DFT results

We ran PET-OMat-S (machine-learned potential) on the (101) surface of Fe4Pt5Ni4 (space group I4/m) (10.3 Å film) and found that its E_surf is 2.36 J/m².
When AlIn5N4P2 (space group No. 156) is calculated with DFT-HSE06, the ΔHf is -0.03 eV atom⁻¹.
We ran MACE-MPA-0 (machine-learned potential) on an O_{N} center (site 4 of 4) in N3Nb2Ta (space group No. 44) (1 in 12) and found that its energy of substitution is -0.49 eV.
When Ag4Se5Sn (space group No. 87) is calculated with DFT-PBEsol, the mean atomic volume is 20.7 A^3/atom.
When a Zn_{Si} center (site 2 of 2) in moganite (O2Si) (1 in 18) is calculated with DFT-PBEsol, the net magnetic moment of the simulation cell (spin only) is 2 Bohr magnetons and the maximum local spin moment is 0.330 Bohr magnetons.
When a neutral Sc vacancy in ScPt3Al2 (space group P63/mmc) (48-atom cell) is calculated with DFT-r2SCAN, the average nearest-neighbor outward relaxation at the defect site is -0.019 Å and the greatest distance moved by any host atom is 0.088 Å.
When the (11-20) face of Li4N2Zn (space group No. 166) (7.2 Å film) is calculated with mBEEF, the ionization energy is 4.09 eV.
When a V_{Cd}[0] center in Cd3MgO6Zn2 (space group No. 146) (24-atom cell, from the pure elements) is calculated with DFT-PBEsol, the formation energy is 4.92 eV.